Within optB86b-vdW, a bilayer of PtSSe (Se-Pt-S from the bottom) on PtSe2 in AbC AbC stacking (sites lettered from the bottom, anions in capitals, strained to a common lattice) (remark: not checked against measurements) is found to have a potential step (top vacuum minus bottom vacuum) of -688.4 mV, a wavenumber of the rigid-layer shear mode of 23.5 1/cm and a LB mode frequency (rigid-layer approximation) of 23.6 1/cm. The etch reaction CrF3(s) + 2 HCl(g) → CrFCl2(g) + 2 HF(g) of CrF<sub>3</sub> (bulk) (space group R-3c) was studied in ωB97M-V//r2SCAN+rVV10 (remark: only r2SCAN+rVV10 has a lab check's verdict), where its net reaction energy per atom removed equals 3.50 eV. Within r2SCAN+rVV10, wurtzite-structure GaN containing 4.17 at.% beryllium and 4.17 at.% silicon relative to total cations (stress-free, one quasi-random Ga44Be2Si2N48 cell) (remark: not checked against measurements) is found to have a κ<sub>⊥</sub> (static, perpendicular to c, fixed strain) of 9.59 and a low-frequency dielectric constant for E ∥ c, clamped cell of 10.60. Within r²SCAN, a-InGaZnO (In:Ga:Zn = 1:3:2) with one O atom replaced by F (at an O site originally bonded to Ga at 1.86 Å, Ga at 1.87 Å, Ga at 2.19 Å, In at 2.30 Å) (remark: a learned potential made the glass; not checked against measurements; one site in one model) is found to have a Fermi level, counted upwards from the conduction band minimum, at which the ion takes two electrons and parts into a neutral O vacancy and a distant ion (charge +1) of 0.35 eV. the reaction SiH2Cl2* → SiHCl2* + H* on Ni/Si-terminated NiSi(111) precovered with 1.9 Me-amd per nm² (1.54 nm² cell, Me-amd: N,N'-dimethylacetamidinate) was studied in harmonic transition-state theory on r2SCAN+rVV10//rev-vdW-DF2 (remark: the same calculation in rev-vdW-DF2 missed its lab check on clean surfaces' barriers; an adsorbed state may be short-lived; the barrier may be too high, as the path starts above the reactants' lowest state; the layer rearranges into a higher form than its reference, and a lower one may exist; the search may have missed a lower arrangement of the layer; the saddle is mainly another motion than the bond's breaking), where its log10(k<sub>f</sub>/s⁻¹) at 200 °C equals 7.2, its log10(k<sub>f</sub>/s⁻¹) at 300 °C equals 8.0 and its log10(k<sub>f</sub>/s⁻¹) at 400 °C equals 8.6. Within a mean-field microkinetic model on r2SCAN+rVV10//rev-vdW-DF2 (worse than guessing on published processes), thermal ALD of TiSi2 on Si-terminated C49-TiSi2(021) (axes a < c < b) from TiCpCl3, then SiH2Cl2 (doses: 10 Pa for 2 s then 100 Pa for 10 s, with 5 s purges) (remark: this model missed its lab check; the model has no sink for the precursor's carbon, so any that stays limits growth; some by-products' volatility is assumed; saturation is unsure, as dense layers rebuild the surface; no growth of TiSi2, with solid TiCl3 favoured; that may be false, as this functional puts deposition too far uphill) is found to have a net Si GPC at 100 °C of 0.00 atoms/nm², a net Ti GPC at 100 °C of 0.00 atoms/nm², a net Si GPC at 200 °C of 0.00 atoms/nm² and a net Ti GPC at 200 °C of 0.00 atoms/nm². Within HSE06 (relaxed in HSE06), F occupying the oxygen site in a-Ga<sub>2</sub>O<sub>3</sub> (at an O site originally bonded to Ga at 1.81 Å, Ga at 1.87 Å, Ga at 1.92 Å) (remark: a learned potential made the glass; not checked against measurements; one site in one model) is found to have a Fermi level, counted upwards from the conduction band minimum, at which the ion takes two electrons and parts into a neutral O vacancy and a distant ion (charge +1) of -0.09 eV. Within RPBE//rev-vdW-DF2, HCOOH(a) → CHOH(a) + O(a) on the Mo(321) surface with a preadsorbed chlorine density of 7.2 atoms/nm² (1.11 nm² cell) (remark: the layer rearranges into a higher form than its reference, and a lower one may exist; any barrier to entering the layer is left out) is found to have a transition-state energy referenced to the vapor-phase reactant of 0.76 eV. Within HSE06, N on O's site next to Zr on Hf's site in monoclinic HfO2 (space group P21/c) (charge +2, spin 1/2, on the O site with 3 Hf at a mean 2.08 Å, about C1 symmetry, nucleus: O with 1 N at 1.38 Å, 2 Hf at 2.26 to 2.28 Å and 1 Zr at 2.28 Å, 1.38 Å from the atom with the most spin) is found to have an isotropic part of the ¹⁷O hyperfine tensor of -13.4 MHz, an anisotropic ¹⁷O hyperfine coupling constant b (A∥ = a + 2b) of -22.1 MHz, a C<sub>Q</sub>(¹⁷O) of -11.6 MHz, a η<sub>EFG</sub> of 0.49, a Voronoi spin population of the atom of 0.119 electrons and a PAW-sphere s spin population of the atom of 0.002 electrons. Within LDA on r2SCAN+rVV10 geometries, a shorted metal-ferroelectric-metal structure of Pca2_1 Hf<sub>0.5</sub>Zr<sub>0.5</sub>O<sub>2</sub>(001) with W(110) as top and bottom electrodes (8 cation planes thick, ordered alloy, bcc W strained to fit the film, abrupt single-domain model, polarization counted from cubic fluorite, with Sr in place of all the outermost cations and 1 O removed for each outermost cation at its top interface, polarized away from the top interface) (remark: not checked against measurements) is found to have an out-of-plane electric field in the film (negative when opposite to the polarization) of 5.5 MV/cm. Within RPBE ΔSCF on r2SCAN+rVV10 geometries, a Cl atom (in Cl2Mo; bonded to Mo) of reacted MoCl5 (split into Cl2Mo (on Ta) and 3 × Cl (on Ta)) on bare θ-TaN(0001), ending in Ta (coverage 1.12 per nm²) (remark: its lab check passed, but had no case like this; the surface is metastable, as it has a lower form; other products may be lower) is found to have an E<sub>B</sub>(Cl 2p3/2) (E<sub>F</sub> = 0, calibrated to one experimental line) of 197.96 eV. Within PBEsol, magnesium cluster containing 6 atoms, supported on aluminum(111) (lowest form found, unreacted with the surface) (remark: the same calculation in r2SCAN+rVV10 missed its lab check) is found to have an E<sub>b</sub> = [n E<sub>adatom</sub>/slab − E<sub>cluster</sub>/slab − (n − 1) E<sub>slab</sub>]/n of 0.33 eV, a dissociation energy for loss of one atom as an isolated adatom of 0.42 eV, a ΔE per atom relative to bulk metal of 0.19 eV, an average binding energy per atom of the supported cluster, free-atom reference (positive = bound) of 1.53 eV, a ΔE of fission into supported clusters of size 4 and 2 of 0.57 eV and a ΔE of fission into supported clusters of size 3 and 3 of 0.60 eV.